First-principles data

[ωB97M-V//ωB97X-D3(BJ)] gaseous PbH4, name: lead tetrahydride (remark: the ion is at best metastable): H 1s contribution to the orbital occupied by the extra electron at the optimized anion geometry = 54 %, Pb 6p contribution to the orbital occupied by the extra electron at the optimized anion geometry = 19 %, Pb 6s contribution to the orbital occupied by the extra electron at the optimized anion geometry = 18 %, portion of the geometry-optimised anion's extra-electron orbital falling outside the shells occupied in the free atoms = 9 %, root-mean-square orbital radius r_rms of the excess electron (relaxed anion) = 2.4 Å
[ωB97M-V//ωB97X-D3(BJ)] gaseous SnMe3(SiMe3), name: trimethyl(trimethylsilyl)tin (remark: the ion is at best metastable): H 1s contribution to the orbital occupied by the extra electron at the optimized anion geometry = 4 %, portion of the geometry-optimised anion's extra-electron orbital falling outside the shells occupied in the free atoms = 9 %, root-mean-square orbital radius r_rms of the excess electron (relaxed anion) = 2.7 Å
[ωB97M-V//ωB97X-D3(BJ)] gaseous SO2H2, name: dihydridodioxosulfur (remark: the ion is at best metastable): H 1s contribution to the orbital occupied by the extra electron at the optimized anion geometry = 47 %, S 3p contribution to the orbital occupied by the extra electron at the optimized anion geometry = 21 %, O 2p contribution to the orbital occupied by the extra electron at the optimized anion geometry = 10 %, S 3s contribution to the orbital occupied by the extra electron at the optimized anion geometry = 10 %, portion of the geometry-optimised anion's extra-electron orbital falling outside the shells occupied in the free atoms = 11 %, root-mean-square orbital radius r_rms of the excess electron (relaxed anion) = 1.9 Å
[ωB97M-V//ωB97X-D3(BJ)] gaseous SnH3Et, name: ethyltrihydridotin (remark: the ion is at best metastable): H 1s contribution to the orbital occupied by the extra electron at the optimized anion geometry = 41 %, Sn 5p contribution to the orbital occupied by the extra electron at the optimized anion geometry = 36 %, Sn 5s contribution to the orbital occupied by the extra electron at the optimized anion geometry = 15 %, portion of the geometry-optimised anion's extra-electron orbital falling outside the shells occupied in the free atoms = 8 %, root-mean-square orbital radius r_rms of the excess electron (relaxed anion) = 2.3 Å
[ωB97M-V//ωB97X-D3(BJ)] gaseous SnH2Et2, name: diethyldihydridotin (remark: the ion is at best metastable): H 1s contribution to the orbital occupied by the extra electron at the optimized anion geometry = 40 %, Sn 5p contribution to the orbital occupied by the extra electron at the optimized anion geometry = 37 %, Sn 5s contribution to the orbital occupied by the extra electron at the optimized anion geometry = 15 %, portion of the geometry-optimised anion's extra-electron orbital falling outside the shells occupied in the free atoms = 7 %, root-mean-square orbital radius r_rms of the excess electron (relaxed anion) = 2.3 Å